Computed values

Crystal & Symmetry & Method & Bulk modulus [GPa] \\
\hline
rhombohedral ScInAlGaO6 & R3, no. 146 & GGA-PBEsol & 184 \\
orthorhombic FeCo2Pt & Pmmm, no. 47 & GGA-PBEsol & 235 \\
tetragonal Sr2ZrTiO6 & P4/m, no. 83 & rigid-ion Morse (force field) & 162 \\
cubic Na5Ag3Se4 & P-43m, no. 215 & GGA-PBEsol & 42 \\
MgCd4HgSe4S2 & Cm & SevenNet-0 (machine-learned potential) & 46 \\
monoclinic AlB3N2P2 & Cm, no. 8 & PET-OMAD-S+D3(BJ) (machine-learned potential) & 67 \\
TaNb2C3 & P-3m1 & GGA-PBEsol & 326 \\
MgHgZnTe3 & P3m1 & PET-OMat-S (machine-learned potential) & 36 \\
trigonal CoCu & P-3m1, no. 164 & GGA-PBE & 177 \\
rhombohedral Pd2Cu3 & R-3m, no. 166 & PET-OMat-S (machine-learned potential) & 150 \\
monoclinic TiSn2S6 & C2/m, no. 12 & PET-OMAD-S+D3(BJ) (machine-learned potential) & 47 \\
cubic ordered Na0.75Li0.25Cl & Pm-3m, no. 221 & PET-OMat-S (machine-learned potential) & 23 \\
K2AgBi & Cmcm & GGA-PBE & 16 \\
PbCdI4 & P2/m & MACE-MPA-0+D3(BJ) (machine-learned potential) & 14 \\
cubic ordered In0.75Ga0.25Sb & P-43m, no. 215 & GGA-PBE & 38 \\
PdNi2 & P-3m1 & GGA-PBE & 180 \\